Simulation summary

2H-NbS2 (P6_3/mmc), [11-20] axis strained uniaxially by +1% by r²SCAN+D3(BJ) => average transverse strain -0.243 %
zircon-type LuVO4, [001] axis strained uniaxially by +2.4% by r²SCAN => average transverse strain -0.677 %